Computed values

With HISS, we obtain for Ta₅NbIr₂Ni₄ (No. 139) a density of states within about 0.4 eV of the Fermi level of 0.647 states/eV per atom and an energy of mixing from Nb3IrNi2 and Ta3IrNi2 in the P4/mmm structure of -4.035 meV/atom.